Crystal	Space group	Case	Method	Remark	Result
Sn4Ge11Si	P3m1	Bi substituting for Sn (site 3 of 4), 1 in 12	LDA	-	DOS within ~0.4 eV of EF 0.202 states/eV per atom
Zn8PtCa3	No. 166	neutral Ca vacancy defect (16-fold site), 48-atom cell	r2SCAN	-	DOS within ~0.4 eV of EF 0.396 states/eV per atom
Hf2TiC2N	No. 156	neutral C on the N site, 24-atom cell	HSE06	-	DOS within ~0.4 eV of EF 0.150 states/eV per atom
PbSnMnZr6	No. 174	-	r2SCAN+rVV10	-	DOS within ~0.4 eV of EF 0.969 states/eV per atom
AlRu4TaTi2	No. 160	-	LAK	-	DOS within ~0.4 eV of EF 0.097 states/eV per atom
Co8W2NbTa	No. 156	neutral Co vacancy defect (site 1 of 4), 36-atom cell	r2SCAN	-	DOS within ~0.4 eV of EF 1.042 states/eV per atom; spin polarization around the Fermi energy -28.64 %; total magnetic moment per cell 39.79 Bohr magnetons; maximum local spin moment 1.750 Bohr magnetons
La4Ni3O8	Fmmm	Cl substituting for O (site 1 of 3), 1 in 16	r2SCAN	-	DOS within ~0.4 eV of EF 0.082 states/eV per atom; spin polarization around the Fermi energy 31.68 %; maximum local spin moment 0.867 Bohr magnetons
SnGeTe3	-	In substituting for Ge in a sheet, 1 in 6	MS1	doubtful: the average over energy may be far from the value at the Fermi level itself, and can even change the other way	DOS within ~0.4 eV of EF 0.389 states/eV per atom